{"compound": "SSe₅Zr₃", "space_group": "P3m1", "system": "at 4 GPa", "method": "TASK", "calculated minimum direct band gap [eV]": 1.325}
{"compound": "Cu₄W", "space_group": "I4/mmm", "method": "r2SCAN", "E_form [eV/atom]": 0.17}
{"compound": "ordered In₀.₄Sc₀.₄Al₀.₂N", "space_group": "R3m", "method": "r2SCAN", "remark": "without LO-TO splitting", "highest optical phonon frequency at Γ [cm⁻¹]": 684}
{"compound": "Ag₄HfMg", "space_group": "Cmmm", "method": "HSE06", "θD from elastic constants [K]": 219.0}